DFT results

Calculations on SiN(C(CH3)(NCH(CH3)2))(CH(CH3)2) adsorbed on the Si termination of CoSi2(111) with rev-vdW-DF2 yield a shortest N-Si distance (adsorbate N, surface Si) of 1.90 angstrom, a shortest Si-Co distance (adsorbate Si, surface Co) of 2.39 angstrom, a shortest bond from adsorbate Si to surface Si of 2.42 angstrom, a maximum C-C bond length within the adsorbate of 1.53 angstrom, a largest C-N bond length inside the adsorbate of 1.50 angstrom and a d(N–Si) in the adsorbate of 1.80 angstrom. Calculations on SiHN(CH3)2 adsorbed on Si-terminated tetragonal MoSi2(112) with rev-vdW-DF2 (remark: the surface itself rearranges) yield a shortest N-Si distance (adsorbate N, surface Si) of 1.88 angstrom, a shortest bond from adsorbate Si to surface Si of 2.51 angstrom, a shortest Si-Mo distance (adsorbate Si, surface Mo) of 2.65 angstrom, a d(C–N) in the adsorbate of 1.48 angstrom, a d(N–Si) in the adsorbate of 2.03 angstrom and a d(Si–H) in the adsorbate of 1.50 angstrom. Calculations on SiMe3(NMe2) adsorbed on bare NiSi(010), in the setting Pnma, whose b is the shortest axis (undissociated, 0.89 molecules/nm²) with rev-vdW-DF2 (remark: may include a relaxation of the slab itself; the thin slab distorts; the surface is metastable, as it has a lower form) yield a shortest adsorbate–surface N–Si distance of 2.05 angstrom. Calculations on SiN on the Si-terminated (111) surface of C54-phase TiSi2 with rev-vdW-DF2 yield a shortest N-Si distance (adsorbate N, surface Si) of 1.77 angstrom, a shortest N-Ti distance (adsorbate N, surface Ti) of 2.10 angstrom, a shortest bond from adsorbate Si to surface Si of 2.55 angstrom, a shortest Si-Ti distance (adsorbate Si, surface Ti) of 2.77 angstrom and a d(N–Si) in the adsorbate of 1.80 angstrom.